Cs2In2SiP4 [Ibam] by r²SCAN+rVV10 => shear modulus μ 20 GPa, Young modulus 49 GPa
LiMnO2 (lithium manganese(III) oxide) [No. 88] by r²SCAN+U => shear modulus μ 67 GPa, Young modulus 168 GPa
SnGeSi2As4 [No. 12] by HSE => computed E_g 0.20 eV
ordered Ga0.5Al1.5O3 [No. 146] by HSEsol => total magnetic moment per atom 0.00 μB per atom